monoclinic HfO2 [P21/c], La on Hf's site, charge +1, spin 1, about C1 symmetry, nucleus: Hf with 7 O at 2.00 to 2.31 Å, 2.11 Å from the atom with the most spin by HSE06 (remark: a lower, rearranged state exists; the isotropic part lacks core polarization) -> principal component of A(¹⁷⁷Hf) with the smallest absolute value -10.7 MHz, ¹⁷⁷Hf HFC principal value A_ii (second largest in magnitude) -11.9 MHz, largest-magnitude principal value of the ¹⁷⁷Hf hyperfine tensor -13.0 MHz
HfSiO4 [I41/amd], vacancy of Hf, charge -3, spin 1/2, about Cs symmetry, nucleus: Hf with 8 O at 1.96 to 2.36 Å, 2.35 Å from the atom with the most spin by HSE06 (remark: this charge is never the stable one; the isotropic part lacks core polarization) -> principal component of A(¹⁷⁷Hf) with the smallest absolute value -11.8 MHz, ¹⁷⁷Hf HFC principal value A_ii (second largest in magnitude) -12.3 MHz, largest-magnitude principal value of the ¹⁷⁷Hf hyperfine tensor -13.6 MHz